First-principles data

Task: estimate the r2SCAN+U result for Mo3VFeMgO14 in P21.
Answer: bulk over shear modulus 2.15, longitudinal sound speed 5.13 km/s, transverse sound speed 2.75 km/s, mean sound speed 3.07 km/s, Debye temperature 373 K and minimum lattice thermal conductivity 0.98 W/(m K)

Task: estimate the r2SCAN result for Tm3DyLi4S8 in R-3m.
Answer: distance to the next valence band 0.03 eV

Task: estimate the r2SCAN result for ZnCuNb in I4mm.
Answer: nearest neighbours (Cu–Zn) 2.52 Å and nearest neighbours (Nb–Cu) 2.76 Å

Q: What does r2SCAN+rVV10 give for C12H14N6O in Cc?
A: The hole mass (at 9° from c) is 7.3 m_e, the hole mass (at 9° from the normal to the bc plane) is 23 m_e and the hole mass (along b) is 24 m_e.

Q: What does r2SCAN give for Li2NaPSe4 in I-42m?
A: The energy above hull is 0.0 meV/atom, the cohesive energy is 3.14 eV/atom and the density is 3.41 g/cm³.

Q: What does r2SCAN give for CrMoNb2 in Imma?
A: The absorption of a small sphere in water (400 to 700 nm) is 9.6 μm²/μm³ and the absorption of a small sphere in water (700 to 1350 nm) is 3.9 μm²/μm³.

Q: What does r2SCAN give for PtRh9Ru2 in P4/mmm?
A: The shear modulus is 167 GPa, the Young's modulus is 420 GPa, the Poisson ratio is 0.26, the density is 13.3 g/cm³, the hydrostatic bulk modulus is 290 GPa and the universal anisotropy index is 0.25.

Q: What does r2SCAN+rVV10 give for La4Bi2SbTe in P2/m?
A: The band centre from the Fermi level (filled shells, Te 5s) is -12.04 eV, the electrons per atom (filled shells, Te 5p) is 4.4 and the band centre from the Fermi level (filled shells, Te 5p) is -3.81 eV.

Q: What does r2SCAN give for In2AuCu in Amm2?
A: The states at the Fermi level per eV per atom of its element (Cu 3d) is 0.080, the states at the Fermi level per eV per atom of its element (Au 5d) is 0.074, the states at the Fermi level per eV per atom of its element (In 5s) is 0.11 and the states at the Fermi level per eV per atom of its element (In 5p) is 0.33.

Q: What does r2SCAN give for AgZn3Al3 in P63/m?
A: The mean Bader charge (Ag) is -0.61 e, the mean Bader charge (Zn) is -0.20 e and the mean Bader charge (Al) is 0.40 e.

Task: estimate the r2SCAN result for YbKO2 in P63/mmc.
Answer: electron density of states mass 13 m_e, effective density of conduction states at 300 K 1.2e+21 per cm³, distance to the next conduction band of its spin 0.00 eV, distance to the conduction bottom of the other spin 2.96 eV, hole mass 2.8 m_e and hole density of states mass 4.8 m_e

Task: estimate the r2SCAN result for Ti3AsN in Cmcm.
Answer: absorption of a small sphere in water (400 to 700 nm) 17 μm²/μm³ and absorption of a small sphere in water (700 to 1350 nm) 4.6 μm²/μm³